Computed values

crystal  space group  method  remark  energy of mixing ΔE$_{mix}$ (reference states: Sb$_2$Ga$_2$SSe$_5$ and Sb$_2$Ga$_2$STe$_5$, both in space group Cm) [meV per atom]
Sb₂Ga₂STeSe₄  Cm, no. 8  PET-MAD-S 1.6 (machine-learned potential)  doubtful: it includes the strain energy of another functional's geometry  8.326